DFT results

r2SCAN run on 2H-SnS2 (P-3m1), substitutional W impurity at the Sn site (WSn), 1 in 9 finished: net magnetic moment of the simulation cell (spin only) = 2 Bohr magnetons, maximum site-projected spin moment = 1.404 Bohr magnetons
optB88-vdW run on La3Ni3Ge2 (Cmcm) (remark: doubtful: it includes the strain energy of another functional's geometry) finished: formation energy = -0.54 eV atom⁻¹
optB88-vdW run on Cs2RuF2IBr3 (Fmm2) finished: total magnetic moment per atom = 0.22 μ_B/atom
PBEsol run on RbVN2 (Fd-3m) finished: isotropic shear modulus μ (Hill approximation) = 37.14 GPa, Young's modulus E in the Hill approximation = 100.2 GPa, single-crystal elastic constant C11 = 141.2 GPa, single-crystal elastic constant C12 = 95.83 GPa